Simulation summary

1. gallium(III) nitride (GaN), Fe–Zn defect pair (Fe<sub>Ga</sub>–Zn<sub>Ga</sub>), q = 0, S = 2, approximate C1 symmetry: r2SCAN on HSE06 geometries total net spin on iron atoms 3.58 electrons, total net spin on gallium atoms 0.14 electrons, total net spin on nitrogen atoms 0.29 electrons, total net spin on zinc atoms -0.01 electrons